Simulation summary

(010)-oriented monoclinic La2Ni2Ga surface [No. 15], slab thickness = 5.5 Å by DFT-PBEsol → density of states within about 0.2 eV of the Fermi energy 0.817 states/eV per atom
(0001)-oriented rhombohedral chrome carbide surface [No. 167], slab thickness = 9.1 Å by DFT-r2SCAN → density of states within about 0.2 eV of the Fermi energy 0.687 states/eV per atom
(001)-oriented monoclinic NbIr surface [No. 11], slab thickness = 19.5 Å by DFT-HSE06 → density of states within about 0.2 eV of the Fermi energy 0.549 states/eV per atom
Sc2Co3Al, thin film exposing the (10-10) face, film thickness ~9 Å, plane indexed on the ordered lattice, Ni replacing the outermost Co atoms by DFT-PBEsol → density of states within about 0.2 eV of the Fermi energy 1.061 states/eV per atom, spin polarisation near the Fermi level -9.08 %, maximum local spin moment 0.321 Bohr magnetons
(100)-oriented tetragonal WMo8 surface [No. 139], slab thickness = 9.4 Å by DFT-PBEsol → density of states within about 0.2 eV of the Fermi energy 1.000 states/eV per atom
Ca3Pt4Ga2 [C2/m], (001) surface, 16.9 Å film by vdW-DF-cx (remark: doubtful) → density of states within about 0.2 eV of the Fermi energy 0.425 states/eV per atom
Ca2CuFeO3S, thin film exposing the (100) face, approx. thickness 8 Å, Co instead of the outermost Fe by optPBE-vdW (remark: doubtful) → density of states within about 0.2 eV of the Fermi energy 0.356 states/eV per atom
TiV2, thin film exposing the (110) face, ~9 Å thick by DFT-r2SCAN → density of states within about 0.2 eV of the Fermi energy 1.461 states/eV per atom